Computed values

BLYP predicts that IrMn (#123) has a density of states within about 0.2 eV of the Fermi level of 0.955 states/eV per atom, a mean Fermi velocity of 5.086 10⁵ m/s, a spin polarisation near the Fermi level of 12.58 % and a largest spin moment on one atom of 1.119 μB. DFT (PBEsol) gives a (100) slab of AlLi2O4V (#59) (film thickness 6.0 Å) an electron affinity of 2.41 eV.